Computed values

At the HSEsol level, ordered In0.4Ga0.6Sb (space group I-4m2) (ε_biax = +2.4% in the (001) plane) (remark: doubtful: the step to a band edge, which was taken from another method's bands, may not hold here) shows a calculated band gap Eg of 0.00 eV. As measured, unstrained In0.4Ga0.6Sb (alloy, F-43m) has a band gap of 0.4 eV (polycrystal, 300 K, electrical and optical). According to r²SCAN+D3(BJ), Ca2SbTaO6 (space group I4/m) has a calculated band gap Eg of 1.76 eV. At the HSE06@PBE level, the cadmium phosphide CdP2 (space group P43212) (at the lattice parameters of ZnP2) shows a calculated band gap Eg of 1.97 eV. Experimentally, unstrained CdP2 (phase not stated) has a band gap of 1.93 eV (approximate). At the PBEsol level, ordered Ge0.6Si0.4 (space group R-3m) (ε_biax = -1.2% in the (0001) plane) shows a calculated band gap Eg of 0.19 eV. In the lab, Ge0.6Si0.4 (alloy, amorphous) shows an optical gap of 1.41 eV (film, hydrogenated alloy).